First-principles data

According to HSE06 + spin-orbit coupling, conduction electrons in natisite-type TiLi2SiO5 has an absolute Seebeck coefficient S(T = 300 K) at doping level N = 1e+18 cm⁻³ of -668 uV/K, an absolute Seebeck coefficient S(T = 300 K) at doping level N = 1e+19 cm⁻³ of -470 uV/K, an absolute Seebeck coefficient S(T = 300 K) at doping level N = 1e+20 cm⁻³ of -276 uV/K and an absolute Seebeck coefficient S(T = 300 K) at doping level N = 1e+21 cm⁻³ of -112 uV/K.

At the r2SCAN + spin-orbit coupling level, conduction electrons in half-Heusler SnPtTh (remark: The undoped crystal's own electrons and holes change the coefficient by 10 μV/K or more up to 10¹⁸ per cm³ at 600 K and up to 10¹⁹ at 900 K, and the second set's often at heavier doping and lower temperature too. Those values hang on the gap, and on giving electrons and holes the same relaxation time. HSE06 gives these bands a gap of 0.95 eV) shows an absolute Seebeck coefficient S(T = 300 K) at doping level N = 1e+18 cm⁻³ of -566 uV/K, an absolute Seebeck coefficient S(T = 300 K) at doping level N = 1e+19 cm⁻³ of -369 uV/K, an absolute Seebeck coefficient S(T = 300 K) at doping level N = 1e+20 cm⁻³ of -186 uV/K and an absolute Seebeck coefficient S(T = 300 K) at doping level N = 1e+21 cm⁻³ of -79 uV/K.